Calculated properties

HSE03 gives Mn5Sn6 in Immm (on the lattice of Mn5Ga6) a computed bandgap energy of 0.00 eV.
DD-PBE0 predicts that magnesium scandium niobium oxide (Mg2ScNbO6) in Fm-3m, no. 225 has a computed bandgap energy of 2.62 eV.
DFT-LDA predicts that calcium cadmium hydride (Ca2CdH6) in I4/mmm, no. 139 has a computed bandgap energy of 0.00 eV.
hybrid DFT (HSE06) predicts that Au2Ag2In in C2/c has a computed bandgap energy of 0.00 eV.